## slab model of the orthorhombic Pbcn Hf0.5Zr0.5O2 (101) surface (free-standing, 7 cation layers), indexing cell: 4.9 × 5.7 × 5.2 Å, cation order: alternating Hf/Zr planes, adsorbates: none
r2SCAN+rVV10 results
remark: not checked against measurements
bond length averaged over cation layer 1 as counted from each of the two surfaces: 2.084 Å
bond length averaged over cation layer 2 as counted from each of the two surfaces: 2.106 Å
bond length averaged over cation layer 3 as counted from each of the two surfaces: 2.081 Å
bond length averaged over cation layer 4 as counted from each of the two surfaces: 2.089 Å

## a free-standing (110) film of 4 cation layers cut from monoclinic (P21/c) ZrO2, bare
r2SCAN+rVV10 results
remark: not checked against measurements
bond length averaged over cation layer 1 as counted from each of the two surfaces: 2.079 Å
bond length averaged over cation layer 2 as counted from each of the two surfaces: 2.126 Å

## a free-standing (-111) film of 5 cation layers cut from monoclinic (P21/c) HfO2, 1×2 cell, bare
r2SCAN+rVV10 results
remark: not checked against measurements
bond length averaged over cation layer 1 as counted from each of the two surfaces: 2.106 Å
bond length averaged over cation layer 2 as counted from each of the two surfaces: 2.125 Å
bond length averaged over cation layer 3 as counted from each of the two surfaces: 2.124 Å

## free-standing (110) film of 8 cation layers cut from zinc blende (F-43m) GaN, Miller indices referred to a 4.5 × 4.5 × 4.5 Å cell, clean surface
r2SCAN+rVV10 results
remark: not checked against measurements
bond length averaged over cation layer 1 as counted from each of the two surfaces: 1.868 Å
bond length averaged over cation layer 2 as counted from each of the two surfaces: 1.949 Å
bond length averaged over cation layer 3 as counted from each of the two surfaces: 1.954 Å
bond length averaged over cation layer 4 as counted from each of the two surfaces: 1.948 Å